First-principles data

According to r2SCAN+D4, Hg3RhSe2F5 (space group Cm) has a density of 7.13 g/cc and a decomposition energy ΔEd (compound minus competing phases) of 49 meV per atom.

At the DFT (r2SCAN) level, ZnAl₂GeO₆ (space group R3) shows a density of 5.27 g/cc, a decomposition energy ΔEd (compound minus competing phases) of 70 meV per atom and a cohesive energy per atom of 5.46 eV per atom.